{"compound": "bare Mo(110)", "system": "C atom (bonded to 2 H, C and Si) of intact adsorbed Si(nPr)Cl3, coverage 0.89 per nm²", "method": "RPBE ΔSCF on r2SCAN+rVV10 geometries", "remark": "its lab check passed, but had no case like this; at best metastable, as a reacted form is lower", "binding energy of the C 1s photoemission line (zero at the Fermi level, calibrated using one measured line) [eV]": 284.84}
{"compound": "gaseous SiH(NMe2)2", "system": "name: bis(dimethylamido)hydridosilicon", "method": "binary-encounter-Bethe (BEB) theory on Hartree-Fock orbitals with an ωB97M-V threshold", "remark": "not checked against measurements", "50 eV total electron ionisation (EI) cross-section [Å²]": 17.9, "70 eV total electron ionisation (EI) cross-section [Å²]": 19.0, "100 eV total electron ionisation (EI) cross-section [Å²]": 18.4, "200 eV total electron ionisation (EI) cross-section [Å²]": 14.5, "500 eV total electron ionisation (EI) cross-section [Å²]": 8.45, "1000 eV total electron ionisation (EI) cross-section [Å²]": 5.11}
{"compound": "amorphous indium-gallium oxide (3:1 In:Ga)", "system": "O atom (bonded to 4 In at 2.12 to 2.40 Å), quenched sample no. 4, free of defects", "method": "r2SCAN with semicore states", "remark": "such values missed their lab check; a learned potential made the glass", "¹⁷O quadrupole coupling C_Q (eQV_zz/h) [MHz]": -2.90}
{"compound": "4H-silicon carbide", "system": "complex of substitutional germanium on the silicon site and a carbon monovacancy, 4H polytype, charge +1, spin 1/2, on the hexagonal site of Si and the quasi-cubic site of C, about Cs symmetry, nucleus: Si with 4 C at 1.87 to 1.88 Å, 3.07 Å from the atom with the most spin", "method": "PBEsol on HSE06 geometries", "net spin within the atom's Voronoi cell [electrons]": 0.007}
{"compound": "single Ni adatom on a free-standing pristine 1T-TiS₂ monolayer", "method": "HSE06+rVV10 on r2SCAN+rVV10 geometries", "remark": "not checked against measurements", "through-sheet diffusion barrier from where the atom lands [eV]": 2.07}
{"compound": "InGaZnO₄ (amorphous)", "system": "Zn atom (neighbours O at 1.95, 1.96 and 2.00 Å; H at 1.63 Å; nearest metal Ga at 2.95 Å; 1.63 Å from the defect) at an O vacancy holding two H (charge 0; as two H on metals; the missing O was bonded to 2 Ga and 1 Zn; nearest metals Ga at 1.9 Å, Zn at 2.1 Å, Ga at 2.5 Å, Ga at 3.1 Å and Zn at 3.4 Å)", "method": "r2SCAN ΔSCF", "remark": "not checked against measurements; a learned potential made the glass", "Zn 2p XPS binding energy shift vs. the mean over Zn atoms in the defect-free film [eV]": 0.04}
{"compound": "polar orthorhombic (Pca21) Hf₀.₅Zr₀.₅O₂ with Y on 6.25% of the cation sites and compensating vacancies on 1.56% of the O sites", "system": "(111) thin film, in-plane biaxial strain +3%, one Hf₁₅Zr₁₅Y₂O₆₃ quasirandom supercell, homogeneous ferroelectric switching along the polar/spacer layer-exchange path", "method": "HSE06 on r2SCAN+rVV10 geometries", "remark": "not checked against measurements; the band's highest image may be no saddle", "polarization reversal barrier [meV per formula unit]": 11.8}
{"compound": "Yb in place of Al at the 180° domain wall on (11-20) in wurtzite AlN", "system": "the armchair inversion boundary, charge 0, one defect per 107 Å² of wall, wall moving held flat", "method": "PBEsol on r2SCAN+rVV10 geometries", "remark": "not checked against measurements", "activation energy of the single wall step that crosses the defect, taken in the easier direction [eV]": 1.692, "barrier to the wall stepping through the defect in the less favourable direction [eV]": 1.692, "overall migration barrier of the domain wall past the defect in the easier direction [eV]": 1.952, "maximum cumulative energy rise as the domain wall passes the defect, harder direction [eV]": 1.952, "domain-wall motion barrier without the defect, for the same wall area [eV]": 1.873}
{"compound": "methylated a-SiO₂ representing SiOCH, with surface densities of 2.8 nm⁻² for Si-CH₃ and 1.4 nm⁻² for OH", "system": "reaction [C4H10O3P]* + Ru(tmm)(CO)3 → [C4H10O3P]Ru(tmm)(CO)2* + CO (Ru(tmm)(CO)3 = tricarbonyl(trimethylenemethane)ruthenium) at a full inhibitor layer of butylphosphonic acid (bound by BuPO3H2 + OH* → PC4H10O3* + H2O; 0.7 per nm²), 1.45 nm² periodic slab model", "method": "r2SCAN+rVV10", "remark": "an unconfirmed saddle; one patch of a glass that a learned potential made; the slab may have a lower form", "Bader charge of the reacting O atom at the transition state [e]": -1.51, "Bader charge of the reacting Ru atom at the transition state [e]": 0.90, "Bader charge of the reacting C atom at the transition state [e]": 1.06}
{"compound": "gas-phase reaction ZnMe(nPr) → ZnMe + nPr", "method": "ωB97M-V//PBE0-D3(BJ)", "remark": "this method missed its lab check", "bond dissociation energy at 298 K (as an enthalpy) [kJ mol⁻¹]": 285.8, "reaction Gibbs energy, ΔrG, at T = 298 K and p = 1 bar [kJ mol⁻¹]": 237, "reaction Gibbs energy, ΔrG, at T = 500 K and p = 1 bar [kJ mol⁻¹]": 203, "reaction Gibbs energy, ΔrG, at T = 700 K and p = 1 bar [kJ mol⁻¹]": 168}
{"compound": "gas-phase electron-impact dissociative ionization Si(CF₃)F + e⁻ → CF₃⁺ + SiF + 2e⁻", "method": "CCSD(T)//ωB97X-D3(BJ)", "remark": "not checked against measurements", "thermodynamic threshold (T = 0 K) [eV]": 12.07}
{"compound": "amorphous Si3N4 with 4.3 NH2 and 4.3 NH per nm², carrying the product of Mo(CO)6 → Mo(CO)5* + CO", "system": "reaction Mo(CO)5* + H2 → Mo(CO)4(H2)* + CO, 1.16 nm² cell", "method": "HSE06-D3(BJ)//r2SCAN+rVV10", "remark": "not checked against measurements; its edge-sharing tetrahedra may be unusually reactive; one patch of a glass that a learned potential made; the slab has a lower form", "reaction energy before product desorption, relative to the separated reactants [eV]": 0.74, "E(separated products) − E(separated reactants) [eV]": 1.00, "energy required to desorb the gaseous product [eV]": 0.26}
{"compound": "isolated system of one neutral yttrium atom and one neutral bismuth atom", "system": "ΔE = E_pair − ΣE_atom, lowest electronic state identified", "method": "scalar-relativistic LDA", "remark": "not checked against measurements", "interaction energy at a separation of 0.35 Å [eV]": 10872.2, "interaction energy at a separation of 0.4 Å [eV]": 7491.5, "interaction energy at a separation of 0.45 Å [eV]": 5252.2, "interaction energy at a separation of 0.5 Å [eV]": 3765.0, "interaction energy at a separation of 0.6 Å [eV]": 2080.3, "interaction energy at a separation of 0.7 Å [eV]": 1226.3}
{"compound": "gaseous TiCp", "system": "name: (cyclopentadienyl)titanium", "method": "r2SCAN-D4//ωB97X-D3(BJ)", "remark": "not checked against measurements; a ground state's spin is unsure; an electronic state is unsure", "electron affinity (vertical) [eV]": 0.42, "adiabatic electron affinity EA_ad [eV]": 0.38, "anion vertical electron detachment energy (VEDE) [eV]": 0.43}
{"compound": "AlN:Ca,Hf (16.7 and 16.7 cat%, respectively), layered hexagonal structure with the layers fixed flat", "system": "fully relaxed, single Al₃₂Ca₈Hf₈N₄₈ SQS", "method": "PBEsol", "remark": "not checked against measurements", "unit-cell dimension a [Å]": 3.485, "c-axis lattice parameter [Å]": 4.377}
{"compound": "gaseous MoO2Cl(NEt2)⁻", "system": "doublet, anion of: chloro(diethylamido)dioxomolybdenum", "method": "ωB97X-D3(BJ)", "Hirshfeld atomic charge of Mo [e]": 0.70, "partial charge per O atom (Hirshfeld) [e]": -0.49, "Hirshfeld atomic charge of Cl [e]": -0.35, "stockholder (Hirshfeld) charge of the diethylamido ligand [e]": -0.36, "Hirshfeld atomic spin population of molybdenum": 0.79, "Hirshfeld atomic spin population of each O": 0.03}
{"compound": "gas-phase dissociative ionization e⁻ + Cu(acac)(PF3) → Cu(acac)⁺ + PF3 + 2 e⁻", "system": "acac: acetylacetonato", "method": "B2GP-PLYP-D3(BJ)//ωB97X-D3(BJ)", "remark": "not checked against measurements; the double hybrid and the other functionals disagree", "thermodynamic threshold (T = 0 K) [eV]": 9.99}
{"compound": "W–O bond cleavage in WO₂(OH)-OWO₂OH (WO₃ cluster model) by two HF molecules in aqueous solution", "system": "pathway with the new ligand coordinating to the metal first, 3 additional explicit waters, preformed etchant complex at 1 mol/L", "method": "r2SCAN-D4/SMD//B3LYP-D4", "remark": "this method missed its lab check; in ωB97M-V/SMD it lies below a neighboring minimum, so is no barrier from that side; includes the metal's uptake of water; the metal may hold too few waters; forms with a further bridge, which can be much lower, were left out", "ΔG of TS1 for W-F bond formation at 25 °C with respect to the separate reactants [kJ mol⁻¹]": 0.5}
{"compound": "gas-phase reaction BiMe2(OEt) → BiMe2 + OEt", "method": "a collision-limit estimate on PBE0-D3(BJ)", "remark": "not checked against measurements", "upper limit of log10 k∞ (k∞ in s⁻¹) at 200 °C": -6.6, "upper limit of log10 k∞ (k∞ in s⁻¹) at 300 °C": -2.0, "upper limit of log10 k∞ (k∞ in s⁻¹) at 400 °C": 1.2}
{"compound": "orthorhombic hafnium oxide", "space_group": "Pca2₁, orthorhombic", "system": "silicon in an interstitial position", "method": "DD-RSH-CAM", "remark": "a lower state may be missing; the guest may have taken a host atom's site; this method missed its lab check", "(−2/−4) transition level above the valence band [eV]": 5.86, "(−2/−4) transition level below the conduction band [eV]": 1.24}
{"compound": "SiF(CH₃)₃ adsorbed on the Ir (111) facet", "method": "RPBE//rev-vdW-DF2", "remark": "the same calculation in rev-vdW-DF2 missed its lab check", "E_ads (negative if bound) [eV]": 0.32, "energy of formation from CH₄(g), SiH₄(g), HF(g) and H₂(g) [eV]": 0.06}
{"compound": "ferroelectric lithium tantalate", "space_group": "R3c, rhombohedral", "system": "chlorine in an interstitial position, chemical potentials referenced to the elemental phases", "method": "rev-vdW-DF2 with HSE06 band edges", "remark": "a lower state may be missing; not checked against measurements", "formation energy for EF in the middle of the band gap [eV]": 3.79, "energetically most favorable charge state, Fermi level halfway between VBM and CBM [e]": -1}
{"compound": "W(110) (clean surface)", "system": "triethylaluminium adsorbed on a full inhibitor layer of (dimethylamino)trimethylsilane (bound by SiMe3(NMe2) → SiC5H14N* + ½ H2; 2.0 per nm²), 1.48 nm² periodic slab model", "method": "r2SCAN+rVV10", "remark": "not checked against measurements", "non-dissociative adsorption energy (negative if bound) [eV]": -0.67}
{"compound": "the Ca vacancy on Ca-terminated C15 Al2Ca(111)", "system": "top atoms shifted to the lowest form found in the cut's own cell", "method": "PBEsol", "remark": "not checked against measurements; this form of the face wouldn't be stable in equilibrium", "E_f^eff at 300 °C (relative to stoichiometric bulk) [eV]": 0.28}